Calculated properties

crystal, symmetry, functional, result
AgNi(O2)2, P-1, HSE06 hybrid DFT, calculated band gap E_g 0.00 eV
Cs2AuVS4, "Fddd, #70", r2SCAN+rVV10, E_above_hull 16 meV per atom; atomisation energy per atom 3.94 eV atom⁻¹; D_calc 4.55 g cm⁻³; energy of formation including the spin-orbit interaction -1.111 eV atom⁻¹